Computed values

Within HSE06 hybrid DFT, C on O's site next to Mg on Al's site in alpha-Al2O3 (R-3c) (charge 0, spin 1/2, about C1 symmetry, nucleus: O with 4 Al at 1.83 to 1.98 Å, 2.5 Å from the atom with the most spin) is found to have a l = 1 component of the spin population in the atom's PAW sphere of 0.045 electrons.
Within HSE06 hybrid DFT, Sn_{Hf}–Sn_{Hf} in m-HfO2 (charge -1, spin 1/2, about C1 symmetry, nucleus: O with 2 Hf at 2.02 to 2.10 Å and 1 Sn at 2.09 Å, 2.09 Å from the atom with the most spin) (remark: this charge is never the stable one) is found to have a l = 1 component of the spin population in the atom's PAW sphere of 0.044 electrons.